formula, space group, functional, lowest optical phonon at the zone centre (negative if imaginary) [cm⁻¹]
tetragonal Ca₂PdPt, P4/mmm, PET-OMat-S (machine-learned potential), 66.07